Compound & Symmetry & System & Method & Remark & Result \\
\hline
added oxygen atom in amorphous W$_{39}$Si$_{23}$N$_{38}$ & - & mean over cells, at the highest saddle of the easiest endless path & r2SCAN & a learned potential made the glass & d$_{NN}$ of O 1.73 angstrom; coordination of O 3 \\
surface step CH$_3$OH* + F* → CH$_3$O* + HF* on the (111) face of platinum & - & - & harmonic transition-state theory on RPBE//rev-vdW-DF2 & - & log10 of the backward rate constant in site⁻¹ s⁻¹ at 300 °C and unit coverages 12.3 \\
α-cristobalite SiO2(101) with 4.9 single silanols per nm² & - & band of the antisymmetric Si-O stretch of O bonded to two Si (one mode per cell) at the reacting site after the step O-H* + SiMe2(NMe2)2 → O-SiMe(NMe2)2* + CH4, 1.6 nm² cell & rev-vdW-DF2 & not checked against measurements; the product may have lower forms & IR intensity per cell from the dynamic dipole normal to the surface 98 km/mol \\
As dangling bond (backed by two Ga and one In) with Se in place of the As near the interface of Al2O3 on In0.5Ga0.5As(110) & - & 0.6 Å into the In0.5Ga0.5As from interface 1, the upper (110) face of In0.5Ga0.5As against Al2O3 & HSE06 & one site in one model & integrated spin density in charge state 0 0.00 μB; nearest-neighbour distance of the Se atom (Se–Ga), q = 0 2.433 angstrom; net atomic charge on the Se atom from IAO population analysis, charge state 0 -0.24 e \\
niobium subnitride (Nb$_2$N) & P-31m, no. 162 & Cr in solid solution, rich limits set by the pure elements or spontaneous vacancies, ignoring other compounds & r2SCAN & not checked against measurements & Q$_{int}$ (equilibrium, Nb-rich, from the most stable site) 4.92 eV; Q$_{int}$ (equilibrium, N-rich, from the most stable site) 6.50 eV \\
interstitial Fe impurity in hydrogenated silicon nitride dielectric (amorphous SiN:H, [H] = 20 at.%) & - & charge -1, Fermi level at mid-gap, mean over cells' lowest sites & r2SCAN & not checked against measurements; the glass is a bond-switching model; the glass settled further in some cells & E$_{sol}$ (ref. bulk Fe) 1.84 eV; solution energy relative to a free Fe atom -2.79 eV \\
nickel monosilicide (NiSi) & Pnma, no. 62 & hafnium diffusion by exchange with a vacancy, on Ni's site, paired with a vacancy of Ni, axes b < a < c & r2SCAN & - & Bader charge of Hf in the lowest-energy configuration 1.54 e; magnetic moment of the hafnium atom in the minimum-energy configuration 0 μB; defect relaxation volume in the ground state 7.6 Å^3; minimum Hf-Ni distance in the ground state 2.54 angstrom; minimum Hf-Si distance in the ground state 2.58 angstrom \\
reaction 2 NiCp2(g) + 3 [Al(CH3)2Cl]2(g) + 31/6 H2(g) → Ni2Al3(s) + 3 Al(CH3)Cl2(g) + 4 CpH(g) + 2/3 C2H4(g) + 23/3 CH4(g) & - & - & rev-vdW-DF2 & this method missed its lab check, putting depositions too far uphill & ΔE$_{el}$ for the reaction -5.00 eV; ΔG at 200 °C with each gas at 1 bar -7.64 eV; ΔG at 300 °C with each gas at 1 bar -8.31 eV; ΔG at 400 °C with each gas at 1 bar -8.92 eV \\
reaction H2* + Cl* → HCl* + H* on Al-terminated D023-ZrAl3(110) & - & - & r2SCAN+rVV10//rev-vdW-DF2 & not checked against measurements & reaction energy relative to isolated adsorbed species, without coadsorbate interactions 1.38 eV \\
α-Al$_2$O$_3$(0001) (hydroxylated, bridging OH: 15.3 nm⁻²) & - & band of the C-C stretch of CH2 bonded to C and Ru (mixed with the C-C stretch of CH3 bonded to C; the lower in wavenumber of 2 such; one mode per cell) at the reacting site after the step Ru(dmbd)(CO)3 → Ru(dmbd)(CO)2* + CO (dmbd = 2,3-dimethylbutadiene), 1.4 nm² cell & rev-vdW-DF2 & the product may have lower forms & average length of the stretching bonds 1.441 angstrom \\
SiH$_2$Cl$_2$(ads) → SiH$_2$Cl(ads) + Cl(ads) on Si-terminated NbSi$_2$(10-12), CH$_3$O-precovered at 7.8 nm⁻² & - & 1.53 nm² cell & optB88-vdW//rev-vdW-DF2 & the same calculation in rev-vdW-DF2 missed its lab check on clean surfaces' barriers; the surface itself rearranges; the layer rearranges into a higher form than its reference, and a lower one may exist; only an estimate, as no saddle converged; it binds differently on the clean surface; further bonds break past the saddle & E$_{TS}$(covered) − E$_{TS}$(clean), both relative to the gas phase 1.87 eV \\
indium gallium oxide (amorphous, 1 In per 2 Ga) & - & In atom (bonded to 7 O at 2.08 to 2.62 Å), defect-free, quenched sample 7 & r2SCAN & such values missed their lab check, which had only other elements; a learned potential made the glass & ¹¹⁵In nuclear quadrupole coupling constant (C_Q) -261 MHz; asymmetry parameter of the nuclear quadrupole interaction 0.33 \\
monoclinic ZrO2 & P21/c & Si on Zr's site next to interstitial H, charge 0, spin 1/2, about C1 symmetry, nucleus: Si with 3 O at 1.63 to 1.66 Å and 1 Zr at 2.87 Å, part of the defect and with the most spin & HSE06 & this charge is never the stable one & Voronoi spin population of the atom 0.391 electrons; N$_s$↑ − N$_s$↓ in the atom's PAW sphere 0.116 electrons; p contribution to the site's PAW-sphere spin magnetisation 0.159 electrons; d contribution to the site's PAW-sphere spin magnetisation 0.018 electrons \\
hydroxylated h-La$_2$O$_3$(0001) with 10.0 OH nm⁻² & - & surface O atom (bonded to H and 2 La; accepting an H bond from O; 0.2 Å above the adsorbate-free surface's top heavy atom) beside intact adsorbed HCOOH, coverage 0.83 per nm² & r2SCAN on r2SCAN+rVV10 geometries & one of several forms of this termination; the surface is metastable, as it has a lower form; at best metastable, as a reacted form is lower; a bond of the surface opens; a little less sure, as it converged slowly & atoms-in-molecules (AIM) charge on O with the core vacancy present and its charge counted -0.81 e \\
reaction Ru(CH3)Cp(CO)2* + H* → RuCp(CO)2* + CH4* on Ru(0001) precovered with 10.1 H per nm² & - & 1.59 nm² cell & RPBE//rev-vdW-DF2 & the search may have missed a lower arrangement of the layer; the clean surface's value is doubtful; the clean surface's cell may differ in width & E$_{TS}$(covered) − E$_{TS}$(clean), both relative to the gas phase 0.37 eV \\
H-terminated Si$_{0.5}$Ge$_{0.5}$(100)-(2×1) with one H per dimer atom & - & reaction Si-H* + Sn(NMe2)4 → Si-Sn(NMe2)3* + HNMe2 (ligand exchange on a hydrogen-ended surface), 1.22 nm² cell & ωB97M-V//r2SCAN+rVV10 & not checked against measurements; one random arrangement of the alloy & E$_{ads}$ before reaction (negative = bound) -0.82 eV; ΔE$_{rxn}$ from the separated reactants to the separated products -0.87 eV; reaction energy at the most stable site found, from separated reactants to separated products -1.22 eV; E$_{rxn}$ with the gaseous product still adsorbed, relative to the separated reactants -0.75 eV \\
hydroxylated m-HfO$_2$(-111) with terminal and bridging OH coverages of 2.3 and 2.3 nm⁻² & - & C atom (in C3H8AlO2; bonded to 3 H and C; one of 2 alike) of the adsorbed product of the step O-AlMe(OiPr)* + H2O → O-Al(OH)(OiPr)* + CH4 (earlier: AlMe2(OiPr) monomer binds at O-H and loses Me as CH4), coverage 0.76 per nm² & PBEsol ΔSCF on r2SCAN+rVV10 geometries & its lab check passed, but had no case like this; the product may have lower forms & binding energy E$_b$ of the carbon 1s level with respect to the vacuum level of the surface without adsorbates (calibrated to one measured line) 289.74 eV \\
amorphous In-Ga-Zn oxide (In:Ga:Zn = 3:1:1) & - & O atom (bonded to 2 In and 1 Ga; to 2 In, 1 Ga and 1 Zn without the defect; 1.80 Å from the defect) at an O vacancy (charge +2; the missing O was bonded to 2 In and 1 Ga; nearest metals Ga at 1.8 Å, In at 2.0 Å, In at 2.5 Å, In at 3.4 Å and Zn at 3.5 Å) & LAK on r2SCAN geometries & such values missed their lab check; a learned potential made the glass; includes a lasting rearrangement of the glass & C_Q(¹⁷O) 5.35 MHz \\
reaction SiH3N(CH3)2* → N(CH3)2* + SiH3* on Si-terminated PtSi(011) (axes b < a < c) precovered with 3.8 N(CH3)2 per nm² & - & 1.58 nm² cell & harmonic transition-state theory on RPBE//rev-vdW-DF2 & may be too fast, as any rise to the separated fragments isn't counted; the reactant is unbound in this method, so this means little & lg(k$_{fwd}$/s⁻¹) at 200 °C 9.8; lg(k$_{fwd}$/s⁻¹) at 300 °C 10.3; lg(k$_{fwd}$/s⁻¹) at 400 °C 10.7 \\
amorphous Ga-Zn oxide (Ga:Zn = 1:2) & - & O atom (bonded to 4 Zn; 3.41 Å from the defect) at an O vacancy (charge 0; the missing O was bonded to 1 Ga and 3 Zn; nearest metals Zn at 1.4 Å, Ga at 1.7 Å, Zn at 1.9 Å, Zn at 2.4 Å and Zn at 3.4 Å) & LAK on r2SCAN geometries & such values missed their lab check; a learned potential made the glass & C_Q(¹⁷O) 3.65 MHz \\
gallium(III) arsenide (GaAs) & F-43m, no. 216 & Be on Ga's site at the As core of the perfect 60° dislocation, Burgers vector 1/2⟨110⟩, line along ⟨110⟩, glide plane (111), core structure: glide set, with a 5/7 ring and a single period, one defect per 16.0 Å of line & HSE06 on r2SCAN geometries & the same calculation in r2SCAN missed its lab check in Si; includes the potential of a charged line, which depends on the cell & E$_b$ to the dislocation (q = -1, E$_b$ > 0 attractive) 0.06 eV \\
octafluorocyclobutane adsorbed on Si(111), with one Cl on each top Si atom & - & coverage 0.87 per nm², intact & HSE06-D3//r2SCAN+rVV10 & not checked against measurements & electronic adsorption energy ΔE$_{ads}$, exothermic negative -0.21 eV \\
the aqueous cleavage of the Si-Si bond of SiH2-Si on an edge of a ten-atom cage cut from silicon and capped with H, as on a (100) face (a cluster model of silicon) by HF & - & 3 further explicit waters, etchant at 1 mol/L, associative path & PBE0-D3(BJ)/SMD//B3LYP-D4 & this method missed its lab check; rough, as its top isn't a saddle & largest free energy barrier at 25 °C measured from the reactants or any preceding minimum 97.1 kJ mol⁻¹; log10 of the Eyring rate constant per bond (s⁻¹) at 25 °C and 1 M etchant -4.2 \\
amorphous In-Zn oxide (In:Zn = 1:1) & - & O atom (bonded to 2 In and 2 Zn; 3.82 Å from the defect) at interstitial H (charge +1; as a hydroxyl; nearest metals Zn at 2.5 Å, Zn at 2.5 Å, In at 2.6 Å, Zn at 2.9 Å and Zn at 2.9 Å) & r2SCAN & not checked against measurements; a learned potential made the glass; without the cell's charged background, about 0.2 eV higher per unit of positive charge; with the core hole its sign may differ & initial-state chemical shift of the O 1s binding energy from its mean in the defect-free film 0.28 eV; initial-state contribution to the O 1s binding energy shift, referenced to the same atom with no defect present 0.18 eV \\
amorphous Ga-Zn oxide (Ga:Zn = 5:1) & - & O atom (bonded to 3 Ga at 1.87 to 1.93 Å), defect-free, quenched sample 7 & r2SCAN & such values missed their lab check; a learned potential made the glass & C_Q(¹⁷O) 5.62 MHz; asymmetry parameter of the nuclear quadrupole interaction 0.28 \\
MoP & P-6m2 & dissolved Si, rich limits set by the pure elements or spontaneous vacancies, ignoring other compounds & r2SCAN & not checked against measurements & Q$_{int}$ (equilibrium, Mo-rich, from the most stable site) 6.37 eV; Q$_{int}$ (equilibrium, P-rich, from the most stable site) 4.96 eV \\
Sc-doped antipolar orthorhombic Pbca Hf$_{0.5}$Zr$_{0.5}$O$_2$ with 12.5% Sc on the cation sites and 3.12% charge-compensating O vacancies on the O sites & - & clamped to the polar phase's (001) plane at 0% biaxial strain, in its own lowest orientation, one quasi-random Hf14Zr14Sc4O62 cell & r2SCAN+rVV10 & - & average effective coordination number of O 3.4; d$_{mean}$(O), bond length 2.137 angstrom \\
SiH2I2 adsorbed on Si-terminated tetragonal MoSi2(112) precovered with 4.0 N(CH3)2 per nm² & - & 1.24 nm² cell & rev-vdW-DF2 & - & intramolecular I–Si bond length of the adsorbed species 2.46 angstrom; intramolecular Si–H bond length of the adsorbed species 1.49 angstrom \\
N vacancy plus H close to the interface between SiO$_2$ and a polar face of GaN & - & 5.9 Å into the GaN from interface 2, the N face, (000-1), of GaN against SiO2 & HISS & one site in one model; the passivant doesn't stay bonded at the defect; the same calculation in HSE06 missed its lab check & ε(+2/0) − E$_{VBM}$, GaN 2.67 eV \\
tantalum heminitride (Ta$_2$N) & P-31m, no. 162 & $\mathrm{S_{i}}$ migration, at rest S takes a site of N and pushes that atom out, at the highest saddle for diffusion within the (001) plane, S next to 6 Ta and 2 N, host Ta displaced off the lattice sites & r2SCAN & - & q$_{Bader}$(S) -1.24 e; QTAIM atomic basin volume of S 15.2 Å^3 \\
clean β-Si$_3$N$_4$(0001) slab & - & C atom (in C4H11NSi; bonded to 2 H and Si, and to Si of the surface) of reacted SiMe3(NMe2) (split into C4H11NSi (on N and Si), H (on N) and CH3 (on Si)), coverage 0.67 per nm² & PBEsol ΔSCF on r2SCAN+rVV10 geometries & not checked against measurements; the surface is metastable, as it has a lower form; other products may be lower & C 1s core-electron binding energy (CEBE) relative to that of C with 3 H and one Si as bonded neighbours in the free Me3SiNMe2 molecule -0.05 eV \\
niobium monophosphide (NbP) & I4$_1$md, no. 109 & suspended (112)-oriented film, 0.66 nm in thickness,, 6 atomic layers, unlike faces with the top one Nb-terminated, with 3.4 N atoms/nm² adsorbed in an ordered layer on the top face, 300 K, current along [1-10] & r2SCAN & not checked against measurements; magnetic here, unlike the bulk, perhaps spuriously; functionals differ widely on its moments & ballistic-limit G/W 2.10 G₀/nm; ballistic conductance per unit area 0.248 ×10¹⁵ S/m²; area-normalized ballistic conductance relative to bulk 3.75; bulk-normalized conductivity (CRTA, same τ as bulk) 1.37; proportion of the ballistic conductance G$_{bal}$ in the spin channel with the higher transmission 56 %; ballistic conductance normalized to the clean-film value in the same crystallographic direction 1.74 \\